crystal & case & theory & remark & transition-state level, with the zero of energy at the separated reactants [eV] \\
\hline
amorphous SiO2 with 4.1 OH per nm² & reaction [C2F3O2]* + Ru(EtCp)2 → EtCp* + [C2F3O2]Ru(EtCp) (Ru(EtCp)2 = bis(ethylcyclopentadienyl)ruthenium) at a full inhibitor layer of CF3COOH (bound by CF3COOH + OH* → C2O2F3* + H2O; 3.4 per nm²), 1.45 nm² cell & HSE06-D3(BJ)//r²SCAN+rVV10 & not checked against measurements; from a constrained structure, not a true saddle; one patch of a glass that a learned potential made; the slab has a lower form & 3.05 \\